First-principles data

RPBE on rescaled r²SCAN geometries run on Rh in Fm-3m, Cl trapped at a vacancy, vacancies in equilibrium, under 1 bar each of HCl and H2, if no compound forms (remark: not checked against measurements) finished: log₁₀ ceq (dissolved Cl atoms per host atom, T = 100 °C) = -56.8, log₁₀ ceq (dissolved Cl atoms per host atom, T = 400 °C) = -33.0, log₁₀ ceq (dissolved Cl atoms per host atom, T = 800 °C) = -21.8